According to HSE06 on r²SCAN+rVV10 geometries, an unsupported 8-cation-layer HfO₂ (010) slab cleaved from the centrosymmetric orthorhombic Pbcn phase (indices in the a, b, c = 4.9, 5.7, 5.2 Å setting, adsorbate-free) (remark: this method missed its lab check; the k-mesh can miss a band edge) has an ionisation energy I from bulk Ev (mean of top and bottom faces) of 8.53 eV.
According to one-shot HSE06 on r²SCAN+rVV10 orbitals and geometries, an isolated slab with 6 metal-atom layers built from bulk P21/c ZrO₂ in the (001) orientation (1 O per face in a 27 Å² surface unit cell, each replaced with 2 F) (remark: not checked against measurements; the k-mesh can miss a band edge) has an E_vac − E_VBM averaged over both surfaces of 8.38 eV, an electron affinity E_vac − EC (avg. of both sides) of 3.07 eV and a theoretical electronic band gap (counting any surface states) of 5.3 eV.
At the HSE06 on r²SCAN+rVV10 geometries level, a slab model of the orthorhombic Pca21 Hf₀.₅Zr₀.₅O₂ (010) surface (free-standing, 6 cation layers) (spontaneous polarization along c, Hf/Zr/Hf/Zr plane sequence, top and bottom surfaces each with 2 HF added per 27 Å²) (remark: not checked against measurements; sensitive to the arrangement of H; the k-mesh can miss a band edge) shows an E_vac − E_VBM averaged over both surfaces of 8.84 eV, an electron affinity E_vac − EC (avg. of both sides) of 3.07 eV and a theoretical electronic band gap (counting any surface states) of 5.8 eV.